Computed values

Formula  Case  Theory  Remark  Result
a free-standing (110) film of 5 cation layers cut from cubic (Fm-3m) ZrO2  bare, held to its symmetry  r²SCAN+rVV10  not checked against measurements; keeps its phase only while its symmetry is held  cation layer 1–2 spacing (surface layer = 1, avg. of both sides) 1.449 Å; cation layer 2–3 spacing (surface layer = 1, avg. of both sides) 1.935 Å
free-standing rutile (P42/mnm) TiO₂(110) slab with 4 cation layers  2×1 cell, with 2 HCl taken up on each face per 38 Å² cell  r²SCAN+rVV10  not checked against measurements  cation layer 1–2 spacing (surface layer = 1, avg. of both sides) 3.236 Å; cation layer 2–3 spacing (surface layer = 1, avg. of both sides) 3.273 Å
unsupported 6-cation-layer (001) slab cleaved from ferroelectric o-HfO₂ (Pca21)  polar axis c, with 1 HCl taken up on each face per 26 Å² cell, faces named by its polarization as cut  r²SCAN+rVV10  not checked against measurements; the film left that phase as it relaxed, and what it became depends on the search  out-of-plane distance between metal-ion layers 1 and 2, numbered from the positively poled face 2.602 Å; out-of-plane distance between metal-ion layers 2 and 3, numbered from the positively poled face 2.588 Å; out-of-plane distance between metal-ion layers 3 and 4, numbered from the positively poled face 2.586 Å; out-of-plane distance between metal-ion layers 4 and 5, numbered from the positively poled face 2.581 Å; out-of-plane distance between metal-ion layers 5 and 6, numbered from the positively poled face 2.544 Å
a free-standing (100) film of 6 cation layers cut from antipolar orthorhombic (Pbca) Hf0.5Zr0.5O2  indexed on a 10.0 × 5.2 × 5.1 Å cell, Hf and Zr in alternate planes, 1×2 cell, bare  r²SCAN+rVV10  not checked against measurements  cation layer 1–2 spacing (surface layer = 1, avg. of both sides) 2.262 Å; cation layer 2–3 spacing (surface layer = 1, avg. of both sides) 2.703 Å; cation layer 3–4 spacing (surface layer = 1, avg. of both sides) 2.307 Å
a free-standing (010) film of 9 cation layers cut from θ (C2/m) Al2O3  indexed on a 11.8 × 2.9 × 5.6 Å cell, bare  r²SCAN+rVV10  not checked against measurements  cation layer 1–2 spacing (surface layer = 1, avg. of both sides) 1.454 Å; cation layer 2–3 spacing (surface layer = 1, avg. of both sides) 1.451 Å; cation layer 3–4 spacing (surface layer = 1, avg. of both sides) 1.458 Å; cation layer 4–5 spacing (surface layer = 1, avg. of both sides) 1.452 Å
a free-standing (0001) film of 7 cation layers cut from wurtzite (P63mc) GaN  bare  r²SCAN+rVV10  not checked against measurements  out-of-plane distance between metal-ion layers 1 and 2, numbered from the positively poled face 2.631 Å; out-of-plane distance between metal-ion layers 2 and 3, numbered from the positively poled face 2.583 Å; out-of-plane distance between metal-ion layers 3 and 4, numbered from the positively poled face 2.577 Å; out-of-plane distance between metal-ion layers 4 and 5, numbered from the positively poled face 2.576 Å; out-of-plane distance between metal-ion layers 5 and 6, numbered from the positively poled face 2.584 Å; out-of-plane distance between metal-ion layers 6 and 7, numbered from the positively poled face 2.607 Å
free-standing fluorite (Fm-3m) CeO₂(110) slab with 12 cation layers  bare  r²SCAN+rVV10  not checked against measurements  cation layer 1–2 spacing (surface layer = 1, avg. of both sides) 1.661 Å; cation layer 2–3 spacing (surface layer = 1, avg. of both sides) 2.046 Å; cation layer 3–4 spacing (surface layer = 1, avg. of both sides) 1.865 Å; cation layer 4–5 spacing (surface layer = 1, avg. of both sides) 1.943 Å; cation layer 5–6 spacing (surface layer = 1, avg. of both sides) 1.905 Å; cation layer 6–7 spacing (surface layer = 1, avg. of both sides) 1.927 Å
free-standing rutile (P42/mnm) SnO₂(100) slab with 6 cation layers  at -2% biaxial strain, bare  r²SCAN+rVV10  not checked against measurements  cation layer 1–2 spacing (surface layer = 1, avg. of both sides) 2.453 Å; cation layer 2–3 spacing (surface layer = 1, avg. of both sides) 2.440 Å; cation layer 3–4 spacing (surface layer = 1, avg. of both sides) 2.441 Å
freestanding 6-cation-layer (001) slab cleaved from bulk C2/m β-Ga₂O₃  indexed on a 12.2 × 3.0 × 5.8 Å cell, 2×1 cell, with 2 H2O taken up on each face per 37 Å² cell  r²SCAN+rVV10  not checked against measurements  cation layer 1–2 spacing (surface layer = 1, avg. of both sides) 2.710 Å; cation layer 2–3 spacing (surface layer = 1, avg. of both sides) 2.930 Å; cation layer 3–4 spacing (surface layer = 1, avg. of both sides) 2.712 Å